Simulation summary

orthorhombic VWRhAu (Pmmm) by PBEsol (remark: without LO-TO splitting) => highest Γ-point phonon frequency 241 cm^-1